First-principles data

Q: What does DFT-r2SCAN give for Mn8Fe3H22 (space group No. 215)?
A: The shear modulus is 42 GPa and the Young's modulus is 107 GPa.

Task: estimate the DFT-r2SCAN result for RhIn2 (space group No. 70).
Answer: shear modulus 33 GPa and Young's modulus 90 GPa

Q: What does DFT-r2SCAN give for NaHf2Al7Si (space group No. 129)?
A: The shear modulus is 48 GPa and the Young's modulus is 118 GPa.

Q: What does DFT-r2SCAN give for Hf16Ni31AgAl16 (space group No. 217)?
A: The shear modulus is 46 GPa and the Young's modulus is 126 GPa.

Q: What does r2SCAN+rVV10 give for AgBe2AlTe4 (space group No. 82)?
A: The shear modulus is 27 GPa and the Young's modulus is 71 GPa.

Q: What does DFT-r2SCAN give for MgTiN2 (space group No. 227)?
A: The shear modulus is 172 GPa and the Young's modulus is 410 GPa.

Q: What does DFT-r2SCAN give for InHf29N40 (space group No. 8)?
A: The shear modulus is 122 GPa and the Young's modulus is 305 GPa.

Q: What does DFT-r2SCAN give for NaMg4Nb4WRu2 (space group No. 123)?
A: The shear modulus is 45 GPa and the Young's modulus is 111 GPa.

Task: estimate the DFT-r2SCAN result for SrCaBiTaO6 (space group No. 4).
Answer: shear modulus 48 GPa and Young's modulus 127 GPa

Task: estimate the DFT-r2SCAN result for Y3AlThGe3O14 (space group R-3m).
Answer: shear modulus 113 GPa and Young's modulus 288 GPa

Task: estimate the DFT-r2SCAN result for Ti4TaTe4 (space group No. 87).
Answer: shear modulus 33 GPa and Young's modulus 80 GPa

Q: What does DFT-r2SCAN give for KY3In2Se6 (space group No. 12)?
A: The shear modulus is 25 GPa and the Young's modulus is 61 GPa.